DFT results

formula & case & functional & remark & result \\
\hline
the reaction CpH* → (Cp)* + H* on Ni/Si-terminated NiSi(010) (axes b < a < c) & - & rev-vdW-DF2 & - & C-H distance in the transition state (breaking bond) 1.70 Å; magnitude of the transition state's imaginary frequency (rigid slab) 689 cm-1; net Bader charge on the adsorbate in the transition state -1.51 e; zero-point correction to the forward barrier -0.18 eV \\
a free-standing (0001) film of 8 cation layers cut from α (corundum, R-3c) Al2O3 & indexed on a 4.8 × 4.8 × 13.0 Å cell, with 1 × (O replaced by 2 F) on each face per 20 Å² cell & LDA on r²SCAN+rVV10 geometries & not checked against measurements & surface energy (mean of both faces, relative to the crystal and free HF and H2O at 0 K) 0.2 J/m2; energy relative to the bulk α (corundum, R-3c) phase and free HF and H2O at 0 K 33.2 meV per cation; energy change from the bare film (per O replaced by 2 F, taking up HF and giving off H2O, negative if favorable) -2.205 eV; magnitude of the difference between its faces' vacuum levels 0.00 eV \\
(0001) face of beta-Si3N4 carrying 6.0 NH2 sites and 6.0 NH sites per nm² & band of the antisymmetric N-H stretch of weakly hydrogen-bonded NH2 bonded to Si (one mode per cell) at the reacting site before the step N-H* + SiH2I2 → N-SiH2I* + HI, 1.5 nm² cell & rev-vdW-DF2 & - & mean length of the stretching bonds 1.021 Å \\
w-AlN:Gd with Gd at 8.33% of cation sites & (0001) film at -3% biaxial strain, one quasi-random Al44Gd4N48 cell & r²SCAN+rVV10 & not checked against measurements & longitudinal sound speed along c at open circuit 10.08 km/s \\